{"compound": "CrCuBaS₃", "space_group": "Cmcm", "method": "r²SCAN", "net spin moment [μB/atom]": 0.50}
{"compound": "GaCuAgF₆", "space_group": "C2/c", "method": "r²SCAN", "net spin moment [μB/atom]": 0.00}